Calculated properties

compound  symmetry  system  theory  remark  result
ordered Hf0.5Zr0.5O2  Pc  Y-for-Zr substitution, net spin 1 μB at charge 0 and 0 μB at charge -1  HISS  the same atoms are lower as another defect; the carrier changes its orbital on the way; the host also self-traps holes; from an extrapolated curve; such barriers missed their lab check, and real ones can be far lower  classical hole capture barrier at charge -1 from the configuration coordinate diagram 0.01 eV
4H-SiC  -  Si–F complex (Si_C–F_i), on the quasi-cubic site of C, net spin 1 μB at charge +2 and 0 μB at charge +1, in a metastable form at charge +2  hybrid DFT (HSE06)  one charge is never the lowest (negative U); such barriers missed their lab check, and real ones can be far lower  classical hole capture barrier at charge +1 from the configuration coordinate diagram 0.05 eV; Marcus activation energy for hole capture by the defect in charge state +1 0.05 eV